Crystal & Space group & System & Theory & Result & experiment \\
\hline
hexagonal NiCo₆Ge & P6̄m2 & (0001) biaxial strain, ε = -1.5% & vdW-DF2 & D(E) averaged from about 0.2 eV below to about 0.2 eV above EF 1.309 states/eV per atom; spin polarization near the Fermi level -70.80 %; max. atomic spin moment ms 1.515 Bohr magnetons; E_strained − E_unstrained 5.344 meV atom⁻¹; avg. in-plane stress (+ = tension) -4.985 GPa & - \\
IrCo8 & I4/mmm & at 16 GPa & PBEsol+SOC & computed band gap 0.0 eV & - \\
tetragonal Sr₂PtCoSi₂ & P4̄m2 & (001) biaxial strain, ε = -0.8% & r2SCAN meta-GGA & cell parameter a 3.918 angstrom; lattice parameter c 9.289 angstrom; mass density 5.654 g/cm3; mean nearest-neighbour (NN) spacing 2.625 angstrom; minimum first-shell distance around Sr 3.163 angstrom; first-shell Sr bond distance (max.) 3.447 angstrom & - \\
monoclinic FeCo₂Pt₅Ni₂ & P2/m & - & r2SCAN meta-GGA & computed band gap 0.0 eV & - \\
rock-salt cadmium sulphide & Fm3̄m & under an applied pressure of 7.5 GPa & r2SCANh & computed direct band gap 3.547 eV & CdS (P63mc) at ambient pressure: band gap = 2.4 eV (295 K) \\
tetragonal Ca₂Pt₂Pd₂P₃ & I4̄m2 & - & r2SCAN meta-GGA & formation energy per atom -1.1 eV per atom & - \\
tetragonal TiPd₂In & P4/mmm & - & r2SCAN+SOC & computed band gap 0.0 eV & - \\
orthorhombic TiMoAs₂ & Pmc2₁ & -2% uniaxial deformation along [001] & SOGGA & V/N 16 Å³ per atom & - \\
orthorhombic AuCu₅ & Pmmn & +0.75% uniaxial deformation along [001] & PET-OMat-S (machine-learned potential) & E_strained − E_unstrained 0.204 meV atom⁻¹; σ (uniaxial, tension positive) 0.685 GPa & - \\
orthorhombic cupric fluoride & Cmce & with the lattice vectors of AuF₂ & r2SCAN+D3(BJ)+SOC & total magnetic moment per atom 0.3 μ_B/atom & - \\
orthorhombic Zr₃GeP & Cmcm & - & HSEsol & computed band gap 0.0 eV & - \\
pyrite-type SiN₂ & - & (001) biaxial strain, ε∥ = +2.4%, ε⊥ = 0 & GFN1-xTB (tight binding) & computed direct band gap 6.794 eV & - \\
Al₂TeSe & - & sheet & GW (G0W0@HSE06) & computed band gap 3.3 eV & - \\
Mg6S5Te & R3 & - & B3LYP & computed direct band gap 4.115 eV & - \\
orthorhombic MnFeCo₃Ni₃ & Cccm & - & MEAM (force field) & bulk modulus B 199 GPa & - \\
rhombohedral VGaS₂ & R3̄m & - & HSE06 hybrid DFT & D(E) averaged from about 0.2 eV below to about 0.2 eV above EF 0.341 states/eV per atom; average vF 6.630 10⁵ m/s & - \\